## β-cristobalite SiO2 [I-42d], Ir substituting for Si, 1 in 16
DFT (PBEsol) results
unit-cell edge length a: 5.103 Å
c lattice constant: 7.002 Å
⟨d⟩ from the doped site to its 4 NNs: 1.885 Å
relative change in volume per atom: 0.046 %

## Ti8C5O3 [R-3m]
DFT (r2SCAN) results
unit-cell edge length a: 6.073 Å
c lattice constant: 15.02 Å

## Li3LaNb4O12 [Im-3], Zn atom occupying a Li lattice site, 1 in 6
DFT (r2SCAN) results
unit-cell edge length a: 7.684 Å
⟨d⟩ from the doped site to its 4 NNs: 2.051 Å
relative change in volume per atom: 0.259 %

## Mg2SSe [I-42d]
DFT (r2SCAN) results
unit-cell edge length a: 5.807 Å
c lattice constant: 11.59 Å

## FePt3 [P4/mmm], Sn atom occupying a Pt lattice site (site 2 of 2), 1 in 24
DFT (r2SCAN) results
unit-cell edge length a: 3.924 Å
c lattice constant: 3.846 Å
⟨d⟩ from the doped site to its 12 NNs: 2.792 Å
relative change in volume per atom: 1.048 %

## MgCd3Zn2O6 [Cm]
DFT (r2SCAN) results
unit-cell edge length a: 18.30 Å
length of lattice vector b: 3.402 Å
c lattice constant: 5.324 Å

## Ba4IrS6 [R-3c]
DFT (r2SCAN) results
unit-cell edge length a: 11.83 Å
c lattice constant: 14.79 Å
ρ_calc: 5.187 g/cm^3
average nearest-neighbor distance: 2.699 Å
average bond length from Ba to its 6 closest atoms: 3.171 Å

## LiLa2AgO2Se2 [P-4m2]
hybrid DFT (HSE06) results
unit-cell edge length a: 4.107 Å
c lattice constant: 9.252 Å
ρ_calc: 6.200 g/cm^3
average nearest-neighbor distance: 2.523 Å
average bond length from Ag to its 8 closest atoms: 2.786 Å

## Cu2HgSnTe4 [I-42m], Na atom occupying a Hg lattice site, 1 in 4
DFT (r2SCAN) results
unit-cell edge length a: 6.258 Å
c lattice constant: 12.43 Å
⟨d⟩ from the doped site to its 4 NNs: 2.927 Å
relative change in volume per atom: 0.421 %

## KGaTe2 [I-42d]
hybrid DFT (HSE06) results
unit-cell edge length a: 7.843 Å
c lattice constant: 9.590 Å
ρ_calc: 4.099 g/cm^3
average nearest-neighbor distance: 2.848 Å
average bond length from Ga to its 4 closest atoms: 2.629 Å

## Hg4S3Se [P3m1], Cl substituting for Se (site 2 of 2), 1 in 6
DFT (r2SCAN) results
unit-cell edge length a: 4.256 Å
c lattice constant: 27.69 Å
⟨d⟩ from the doped site to its 4 NNs: 2.936 Å
relative change in volume per atom: 0.866 %

## AgBS2, (100) film, about 13 Å thick (on the ordered crystal's own axes)
DFT (PBEsol) results
unit-cell edge length a: 4.598 Å
length of lattice vector b: 7.132 Å
average nearest-neighbor distance: 1.972 Å
distance between the outermost atomic planes: 11.52 Å

## SnS2 [Fd-3m]
DFT (r2SCAN) results
unit-cell edge length a: 10.43 Å
ρ_calc: 4.279 g/cm^3
average nearest-neighbor distance: 2.577 Å
smallest interatomic separation: 2.577 Å
observed: SnS2 (berndtite, P-3m1): density 4.5 g/cm³ (synthetic)

## Nb [Fd-3m]
DFT (r2SCAN) results
unit-cell edge length a: 7.662 Å
ρ_calc: 8.232 g/cm^3
average nearest-neighbor distance: 2.865 Å
smallest interatomic separation: 2.709 Å
observed: Nb (cubic, Im-3m): density 8.57 g/cm³ (298 K)

## ScVCr2O6 [R3]
hybrid DFT (HSE06) results
unit-cell edge length a: 5.077 Å
c lattice constant: 13.71 Å

## Mg2CdZn2Te5 [I-4m2], Bi atom occupying a Mg lattice site, 1 in 6
DFT (r2SCAN) results
unit-cell edge length a: 4.472 Å
c lattice constant: 32.62 Å
relative change in volume per atom: 2.184 %